Calculated properties

| compound | space group | case | functional | remark | E_f [eV] |
|---|---|---|---|---|---|
| K3TaO8 | I-42m | neutral K vacancy (4-fold site), 24-atom cell, from the pure elements | SCAN | doubtful: it includes the strain energy of another functional's geometry | 4.7 |
| β-GaN | - | point defect N(i)^×, 32-atom cell, N-rich | WC | doubtful: it includes the strain energy of another functional's geometry | 5.0 |
| SnSi4C3Ge2 | P3m1 | neutral Ge-on-C antisite (site 2 of 3), 30-atom cell, from the pure elements | PET-OMat-S (machine-learned potential) | - | -0.4 |
| SnGeSi4N8 | R3m | neutral N vacancy (next to 3 Si and 1 Sn), 28-atom cell, from the pure elements | r2SCAN+rVV10 | doubtful: it includes the strain energy of another functional's geometry | 3.5 |
| Hf2TaNbC4 | C2/m, monoclinic | point defect Va(Hf)^× (site 1 of 3), 32-atom cell, from the pure elements | DFT (PBE) | doubtful: it relaxed to a cell whose proportions differ from the given one's by over 8% | 6.4 |
| ScAlGa6O12 | P1 | neutral O vacancy (site 11 of 12), 40-atom cell, from the pure elements | DFT (PBE) | - | 4.3 |
| Ga3AsSb2 | Imm2 | neutral As-on-Ga antisite (next to 2 As and 2 Sb), 30-atom cell, from the pure elements | DFT (PBEsol) | - | 1.5 |
| LiAgSe | P21, monoclinic | point defect Li(i)^×, 24-atom cell, from the pure elements | PET-MAD-S 1.6 (machine-learned potential) | - | -0.7 |
| Ta2AsP | Imm2, orthorhombic | point defect Ta(i)^×, 36-atom cell, from the pure elements | PET-MAD-S 1.6 (machine-learned potential) | - | 6.8 |
| LaAu2 | Imma | neutral Au vacancy, 24-atom cell, La-rich | SCAN | doubtful: it includes the strain energy of another functional's geometry | 0.0 |
| Hf3ZrNb2N6 | P3m1, trigonal | point defect Va(N)^× (site 1 of 6), 36-atom cell, from the pure elements | DFT (PBE) | - | 3.2 |
| In2Al2N3P | Cm, monoclinic | point defect Va(P)^×, 32-atom cell, from the pure elements | DFT (PBE) | doubtful: it includes the strain energy of another functional's geometry | 1.9 |